At the r2SCAN+rVV10 level, chalcopyrite BeSiAs2 [I-42d, no. 122] shows a magnetic moment of 0.00 μB per atom.
According to r2SCAN, the (10-2) face of Ni4Ge3Si [P21/m, no. 11] (without spin polarization) has a WF of 4.96 eV.